Q: What does r2SCAN ΔSCF on r2SCAN+rVV10 geometries give for a surface Hf atom (bonded to 6 O, and to F of the adsorbate; 1.2 Å below the adsorbate-free surface's top heavy atom) beside reacted XeF2 (split into Xe (on Hf) and 2 × F (on Hf)) on bare monoclinic-phase HfO₂ (001) substrate (adsorbate coverage of 0.95 per nm²) (remark: its lab check passed, but had no case like this; the surface is metastable, as it has a lower form; its calibration, in a metal, may not carry over; other products may be lower; less sure for a transition metal in a compound)?
A: The Hf 4f7/2 binding energy (referenced to the vacuum level of the adsorbate-free surface, calibrated to one measured line) is 22.10 eV.